## zinc-blende SiC, Sn_C defect
r²SCAN with HSE06 band edges results
(2+/+) double donor level above the valence band: 0.68 eV
(2+/+) double donor level below the conduction band: 1.55 eV
(+/0) donor level above the valence band: 1.11 eV
donor ionization energy (+/0): 1.11 eV

## clean monoclinic HfO2(-111) surface, one impact of a neutral 25 eV Ar atom, incident along the normal, aimed at a point 0.1 Å from the highest Hf atom, on a line that passes 1.69 Å from O at the top and 0.10 Å from Hf 0.9 Å below the top, slab at 0 K
r²SCAN molecular dynamics results
remark: one trajectory, not a mean
largest depth attained by Ar along the inward normal from the uppermost host atom (negative above it): -0.60 Å
projectile–Hf distance of closest approach: 1.57 Å
projectile–O distance of closest approach: 2.03 Å
maximum recoil energy Er,max of O slab atoms: 1.48 eV
maximum recoil energy Er,max of Hf slab atoms: 11.03 eV

## clean Mo(110), reaction [C4H9S]* + Mo(CO)6 → [C4H9S]Mo(CO)5* + CO at a full inhibitor layer of butanethiol (bound by BuSH → C4H9S* + ½ H2; 5.9 per nm²), less one molecule per cell,, 10 Pa gas pressure, 1.54 nm² cell
transition-state theory on r²SCAN+rVV10 results
remark: not checked against measurements; from a constrained structure, not a true saddle; the final products' energy is unknown; with estimated vibrations
log₁₀ of the net reaction rate per surface site (s⁻¹) at 150 °C, side reactions ignored: -26.3
log₁₀ of the net reaction rate per surface site (s⁻¹) at 250 °C, side reactions ignored: -22.0
log₁₀ of the net reaction rate per surface site (s⁻¹) at 350 °C, side reactions ignored: -19.0

## Si(111), with one H on each top Si atom, band of the Si-H stretch of SiH bonded to three Si (9 modes per cell), 1.2 nm² cell
rev-vdW-DF2 results
average length of the stretching bonds: 1.508 Å